Simulation summary

Rb3LaBr6 (space group R-3) by r²SCAN -> volume per atom 44.2 Å³ per atom
TaCrSiC3 (space group P3m1, no. 156) by r²SCAN -> volume per atom 12.0 Å³ per atom
AgTlSe2 (space group I-42d, no. 122), cell parameters taken from AgInSe2 by HISS -> computed bandgap 0.31 eV; vs expt.: unstrained AgTlSe2 (phase not stated): band gap 0.72 eV
SrCa5Te6 (space group C2/m) by PBEsol -> volume per atom 32.0 Å³ per atom
Cu2AgZn (space group P4/mmm, no. 123) by HSE03 (remark: without LO-TO splitting) -> ω_max(Γ) 191 1/cm
ScCo2Zr (space group Fm-3m, no. 225) by HSE06 -> volume per atom 16.6 Å³ per atom
BaYSb (space group P4/nmm) by SOGGA -> ΔH_f -0.82 eV atom⁻¹
GaAl3AsSb3 (space group R3m, no. 160) by PET-OMat-S+D3(BJ) (machine-learned potential) -> arithmetic mean of the Voigt and Reuss shear moduli 30.09 GPa, E_VRH 76.68 GPa, elastic stiffness c11 101.8 GPa, elastic stiffness c12 36.60 GPa, elastic stiffness c13 29.98 GPa, elastic stiffness c33 112.5 GPa
RbHI2 (space group I4/mcm, no. 140), cell parameters taken from CsHI2 by sX-LDA -> computed minimum direct band gap 4.186 eV
Ti3Ge5As (space group C2, no. 5) by r²SCAN -> volume per atom 15.8 Å³ per atom
CaWO4 (space group I41/a, no. 88), +3% strain along [001], no Poisson relaxation by PBEsol -> minimum optical phonon frequency ω_min at the Γ point (imaginary modes negative) 72.28 1/cm
FrK2F3 (space group P-3m1), +1.2% uniaxial strain along [0001] by PBEsol (remark: without LO-TO splitting) -> ω_max(Γ) 268 1/cm
Sc3InN4 (space group Pmmn, no. 59) by PBEsol (remark: without LO-TO splitting) -> ω_max(Γ) 636 1/cm
Pd3Se2 (space group R32, no. 155) by HSE06 -> density of states N(E) averaged over approximately E_F ± 0.2 eV 0.290 states/eV per atom, arithmetic mean of the Voigt and Reuss shear moduli 34.49 GPa, E_VRH 92.23 GPa, elastic stiffness c11 145.3 GPa, elastic stiffness c12 91.82 GPa, elastic stiffness c13 56.48 GPa
MgTlO6I (space group P312, no. 149), at p = 8 GPa by PBEsol -> volume per atom 11.5 Å³ per atom
Au6ZnCu2 (space group P-1, no. 2) by PBEsol+D3(BJ) (remark: doubtful: it includes the strain energy of another functional's geometry) -> ΔH_f -0.09 eV atom⁻¹